Calculated properties

| crystal | symmetry | theory | bandwidth of hyperbolic dispersion [eV] | average interband dielectric loss factor ε″ over the 800–2500 nm band |
|---|---|---|---|---|
| monoclinic Sr2LaYS4 | P2/m | r2SCAN+rVV10 | 0.00 | 3.3 |